Calculations on niobium monophosphide in I4<sub>1</sub>md, tetragonal with DFT-r2SCAN (remark: doubtful: it includes the strain energy of another functional's geometry) yield a formation enthalpy of -1.06 eV per atom. Calculations on the (100) surface plane of NiPdGe<sub>2</sub> in Pmn2<sub>1</sub>, orthorhombic (7.1 Å slab) with MACE-MPA-0 (machine-learned potential) yield a specific surface energy of 1.15 J/m². Calculations on Zr<sub>3</sub>CN<sub>2</sub> in Fmmm, orthorhombic with DFT-PBE yield an average DOS within approximately ±0.4 eV of the Fermi level of 0.259 states/eV per atom. With DFT (LDA), we obtain for the (11-20) surface of Pb2SnSe3 in P-3m1 (8.5 Å film) (remark: doubtful: it includes the strain energy of another functional's geometry) a specific surface energy of 0.42 J/m².